GGA-PBEsol gives cubic ordered Mg0.25Zn0.75O [P-43m, no. 215] a hole effective mass (harmonic mean over directions) of 0.584 m₀.
HSE gives SnCdGe2N4 [Cm] a calculated minimum direct band gap of 1.393 eV.
LDA gives orthorhombic hafnium tungsten oxide (HfWO5) [Amm2, no. 38] a formation energy per atom of -2.98 eV atom⁻¹.
LDA predicts that LaIrSi3 [I4mm] (-3% biaxial strain in the (001) plane) has a near-Fermi-level density of states (DOS, window half-width ≈ 0.2 eV) of 0.303 states/eV per atom, a strain energy of 24.77 meV per atom and an average in-plane stress (σxx + σyy)/2 (tensile > 0) of -7.832 GPa.
LAK gives orthorhombic cobalt arsenide (CoAs2) [Pnnm, no. 58] a near-Fermi-level density of states (DOS, window half-width ≈ 0.2 eV) of 0.261 states/eV per atom.
MACE-MPA-0 (machine-learned potential) predicts that trigonal Ta2W2CN3 [P3m1, no. 156] has an elastic modulus C11 of 320.4 GPa, an elastic modulus C12 of 332.9 GPa, an elastic modulus C13 of 212.6 GPa, an elastic modulus C33 of 371.7 GPa and an elastic modulus C44 of 43.70 GPa.
GGA-PBEsol gives RuVO4 [P21/c] (+2% biaxial strain in the (001) plane) a V/N of 9.3 Å³ per atom.
GGA-PBEsol predicts that orthorhombic tungsten zirconium selenide (W3ZrSe8) [Pmm2, no. 25] (uniaxial strain ∥ [001]: +1%, transverse dimensions constant) has a near-Fermi-level density of states (DOS, window half-width ≈ 0.4 eV) of 0.319 states/eV per atom.
LDA predicts that 1T-PtS2 (using the PtSe2 cell parameters) has a minimum optical phonon frequency ω_min at the Γ point (imaginary modes negative) of 255.3 cm^-1.
PET-OMat-S (machine-learned potential) predicts that tetragonal intermetallic Pt4AgZnIn2 [P4/mmm, no. 123] has a minimum optical phonon frequency ω_min at the Γ point (imaginary modes negative) of 60.66 cm^-1.
GGA-PBEsol predicts that orthorhombic LaHfNO2 [Pmma, no. 51] (P = 9 GPa) has a hole effective mass (harmonic mean over directions) of 0.565 m₀.
GGA-PBE gives monoclinic InGa7PAs7 [Cm, no. 8] (+2% (001) biaxial strain) a strain energy of 6.786 meV per atom and an average in-plane stress (σxx + σyy)/2 (tensile > 0) of 2.298 GPa.
PET-OMat-S (machine-learned potential) predicts that rhombohedral indium scandium zinc oxide (InScZnO4) [R3m, no. 160] (+1.6% (11-20) biaxial strain) has a V/N of 13.3 Å³ per atom.
r²SCAN gives rhombohedral intermetallic RhCo [R-3m, no. 166] (uniaxial strain ε = +1.6% along [0001]) a net spin moment of 1.38 Bohr magnetons per atom.
r²SCAN predicts that trigonal strontium copper antimonide (SrCu2Sb2) [P-3m1, no. 164] has a near-Fermi-level density of states (DOS, window half-width ≈ 0.2 eV) of 0.455 states/eV per atom.
GGA-PBEsol gives a two-dimensional crystal of ordered SnS1.5Se0.5 (remark: doubtful) an electron affinity χ of 5.19 eV.
GGA-PBEsol predicts that rhombohedral intermetallic Os2InZn4Ga [R-3m, no. 166] has a near-Fermi-level density of states (DOS, window half-width ≈ 0.2 eV) of 0.523 states/eV per atom.
SevenNet-0 (machine-learned potential) predicts that CrPt2CoO4 [C2/m] (remark: doubtful: it relaxed to a cell whose proportions differ from the given one's by over 8%) has a minimum optical phonon frequency ω_min at the Γ point (imaginary modes negative) of 83.68 cm^-1.
GFN1-xTB (tight binding) predicts that PbSi5C6 [P31m] (remark: without LO-TO splitting) has a highest-frequency Γ mode without LO–TO splitting of 803 cm^-1.
PET-OMAD-S (machine-learned potential) predicts that tetragonal ordered GaP0.5As0.5 [P-4m2, no. 115] (using the In2PAs cell parameters) (remark: without LO-TO splitting) has a highest-frequency Γ mode without LO–TO splitting of 262 cm^-1.
LDA (VWN) predicts that monoclinic ordered InSe0.5S0.5 [Pm, no. 6] has a calculated minimum direct band gap of 0.290 eV.
MACE-MPA-0 (machine-learned potential) gives monoclinic ordered Hf0.25Zr0.75O2 [C2/c, no. 15] a V/N of 11.7 Å³ per atom.
SevenNet-0+D3(BJ) (machine-learned potential) gives Janus SnSSe [P3m1] (+1.2% biaxial strain in the (0001) plane) a V/N of 23.5 Å³ per atom.
PET-OMAD-S+D3(BJ) (machine-learned potential) gives rhombohedral ordered AlTe0.5Se0.5 [R3m, no. 160] a polycrystalline shear modulus in the Voigt-Reuss-Hill approximation of 13.09 GPa, a VRH Young's modulus of 35.03 GPa, an elastic modulus C11 of 78.35 GPa, an elastic modulus C12 of 26.74 GPa, an elastic modulus C13 of 17.80 GPa and an elastic modulus C33 of 51.82 GPa.